Simulation summary

Calculations on neutral interstitial oxygen (Oᵢ) in CoPd₆Zn [P4/mmm, no. 123] (pure-element reservoirs, 32-atom supercell) with DFT-PBEsol yield an E_form of 0.89 eV.

With PET-OMat-S (machine-learned potential), we obtain for a neutral Cr-on-Pt antisite (site 2 of 4) in Nb2CrPt9 [P4/mmm] (24-atom cell, from the pure elements) an E_form of 0.68 eV.

With hybrid DFT (HSE06), we obtain for a neutral germanium-site vacancy (V_{Ge}) (site 1 of 2) in GeSiC₃ [Cm, no. 8] (pure-element reservoirs, 50-atom supercell) (remark: doubtful: it includes the strain energy of another functional's geometry) an E_form of -0.85 eV.

With DFT (LDA), we obtain for neutral silver on the yttrium site (Ag_{Y}) (site 1 of 2) in NaY₂AgSe₄ [P2/m, no. 10] (pure-element reservoirs, 32-atom supercell) (remark: doubtful: it includes the strain energy of another functional's geometry) an E_form of 5.74 eV.

With PET-OMat-S (machine-learned potential), we obtain for a neutral titanium-site vacancy (V_{Ti}) in TiCo₇ [Fm3̄m, no. 225] (Ti-rich environment, 32 atoms per supercell) an E_form of 2.44 eV.

With DFT-PBEsol, we obtain for a neutral zinc-site vacancy (V_{Zn}) in BaNi₃Zn₂ [P6/mmm, no. 191] (pure-element reservoirs, 36-atom supercell) an E_form of 1.58 eV.

With MS1, we obtain for a neutral Te vacancy (site 3 of 3) in NbW3S5Te3 [P3m1] (36-atom cell, from the pure elements) (remark: doubtful: it includes the strain energy of another functional's geometry) an E_form of 1.17 eV.

With r²SCAN+D3(BJ), we obtain for a neutral oxygen-site vacancy (V_{O}) in AsOF [Pna2₁, no. 33] (pure-element reservoirs, 24-atom supercell) an E_form of 3.24 eV.

Calculations on a neutral strontium-site vacancy (V_{Sr}) in LiSr₂AgO₄ [P4/mmm, no. 123] (pure-element reservoirs, 32-atom supercell) with DFT-PBEsol yield an E_form of 8.43 eV.

Calculations on a neutral germanium-site vacancy (V_{Ge}) (next to 1 Ir and 5 Pt) in IrPt₃Ge₄ [Pm, no. 6] (pure-element reservoirs, 32-atom supercell) with hybrid DFT (HSE06) (remark: doubtful: it includes the strain energy of another functional's geometry) yield an E_form of 2.00 eV.

Calculations on a neutral S vacancy (site 2 of 5) in a sheet of WMo2S5Te (27-atom cell, from the pure elements) with SevenNet-0 (machine-learned potential) yield an E_form of 2.72 eV.

Calculations on a neutral native strontium interstitial (Srᵢ) in RaSr₃S₄ [Cmmm, no. 65] (pure-element reservoirs, 32-atom supercell) with r²SCAN+D4 yield an E_form of 4.13 eV.

Calculations on a neutral Se vacancy (site 4 of 4) in Zr5S2Se8 [C2/m] (30-atom cell, from the pure elements) with PET-OMat-S (machine-learned potential) (remark: doubtful: it includes the strain energy of another functional's geometry) yield an E_form of 2.66 eV.

Calculations on a neutral N vacancy (site 2 of 3) in Ta4Nb4CN3 [P3m1] (48-atom cell, from the pure elements) with DFT-PBEsol yield an E_form of 3.49 eV.

Calculations on a neutral lead-site vacancy (V_{Pb}) in lead iron tantalate [Amm2, no. 38] (pure-element reservoirs, 30-atom supercell) with DFT-PBEsol (remark: not the ground state) yield an E_form of 1.93 eV.

Calculations on neutral silicon on the carbon site (Si_{C}) (next to 4 Si) in TiSi₄C₅ [I4̄, no. 82] (pure-element reservoirs, 40-atom supercell) with DFT-PBEsol yield an E_form of 2.63 eV.

Calculations on a neutral native sulfur interstitial (Sᵢ) in In₃GaSe₂S₂ [Cm, no. 8] (pure-element reservoirs, 24-atom supercell) with HSE06+D3(BJ) (remark: doubtful: it includes the strain energy of another functional's geometry) yield an E_form of 0.80 eV.

Calculations on a neutral gallium-site vacancy (V_{Ga}) (site 1 of 6) in Ga₆N₄PAs [P3m1, no. 156] (pure-element reservoirs, 36-atom supercell) with DFT (LDA) (remark: doubtful: it includes the strain energy of another functional's geometry) yield an E_form of 4.94 eV.

Calculations on a neutral O vacancy (5-fold site) in Ba2YZrO6 [C2/m] (30-atom cell, from the pure elements) with MACE-MPA-0 (machine-learned potential) yield an E_form of -0.33 eV.

Calculations on neutral interstitial oxygen (Oᵢ) in Sn₃PtS₅Te₃ [Cm, no. 8] (pure-element reservoirs, 24-atom supercell) with HSE06+D3(BJ) (remark: doubtful: it includes the strain energy of another functional's geometry) yield an E_form of -1.15 eV.

Calculations on a neutral lead-site vacancy (V_{Pb}) in Pb₂SeTe [I4₁/amd, no. 141] (pure-element reservoirs, 32-atom supercell) with DFT (LDA) (remark: doubtful: it includes the strain energy of another functional's geometry) yield an E_form of 2.19 eV.

With DFT (r2SCAN), we obtain for neutral arsenic on the palladium site (As_{Pd}) (12-fold site) in CaLaPd₅As₂ [P4/mmm, no. 123] (pure-element reservoirs, 36-atom supercell) an E_form of 0.94 eV.

Calculations on a neutral yttrium-site vacancy (V_{Y}) in YRh₃P [I4mm, no. 107] (pure-element reservoirs, 25-atom supercell) with MACE-MPA-0 (machine-learned potential) yield an E_form of 4.77 eV.

Calculations on a neutral strontium-site vacancy (V_{Sr}) in SrGeN₂ [P2₁/c, no. 14] (pure-element reservoirs, 32-atom supercell) with PET-OMat-S (machine-learned potential) yield an E_form of 5.32 eV.